Calculated properties

monoclinic zirconium oxide [P2_1/c], Os atom occupying a Zr lattice site (OsZr), charge -1, spin 1/2, about C1 symmetry, nucleus: Os with 6 O at 2.01 to 2.21 Å, part of the defect and with the most spin by HSE06 hybrid DFT (remark: transition-metal guests' couplings missed their lab check; the orbital term is left out, and may be large; the isotropic part lacks core polarization; in a test radical the isotropic part was over 25% off the all-electron value) => axial ¹⁸⁹Os hyperfine coupling b (A∥ = a + 2b) -69.8 MHz